{"compound": "GB diffusion of P in fcc Cu, Σ9 (221)[1-10] symmetric tilt boundary", "method": "RPBE", "remark": "the same calculation in r2SCAN missed its lab check", "substitutional phosphorus energy relative to the most stable phosphorus state there [eV]": 0.00, "excess energy of the P_Cu–V_Cu defect complex over the most favorable P state there [eV]": 0.31, "energy difference between the P interstitial or interstitialcy and the most stable state of P there [eV]": 0.24}